amorphous gallium-zinc oxide (1:2 Ga:Zn), Zn atom (bonded to 4 O at 1.91 to 2.03 Å), defect-free, quenched sample 6 / LAK on r2SCAN geometries (remark: such values missed their lab check; a learned potential made the glass; the sign means little, as η is near 1) / QCC C_Q for Zn-67: 16.8 MHz
amorphous InGaZnO₄ bearing 6.9 OH groups per square nanometer, N atom (bonded to 2 C and Zr, and to Ga of the surface; N-C 1.47 Å, N-Zr 2.35 Å, N-surface Ga 2.16 Å) of intact adsorbed ZrCp(NMe2)3, coverage 0.86 per nm² / HSE06 ΔSCF on r2SCAN+rVV10 geometries (remark: not checked against measurements; one small patch, and a learned potential made the glass; the surface is metastable, as it has a lower form; at best metastable, as a reacted form is lower) / N 1s BE shift relative to the average over 3 N atoms with 2 C and one Zr neighbor in free ZrCp(NMe2)3 molecules: 0.41 eV
arsenic-doped CdTe (F-43m) with a dopant concentration of 9.0×10²⁰ atoms/cm³ (6.25% of the tellurium replaced), periodic array of neutral dopants, at the undoped r2SCAN+rVV10 lattice, no spin-orbit coupling / TASK on r2SCAN geometries (remark: not checked against measurements) / rigid-band EV − EF of the undoped host at the same hole density: 0.199 eV / rigid-band density of states at the Fermi level of the undoped host at the same hole concentration: 7.1e+21 per eV per cm³
(110)-oriented MgF₂ surface, reaction Mg(OH)* + F* + H2O(g) → Mg(OH)2* + HF(g) at a top Mg atom (originally bonded to 5 F), 1.58 nm² cell / rev-vdW-DF2//r2SCAN+rVV10 (remark: not checked against measurements) / reaction energy of the ligand uptake step: 0.59 eV